First-principles data

Mo3WTa2C3N3 [P31m] / PBEsol / average volume per atom 10.2 Å³/atom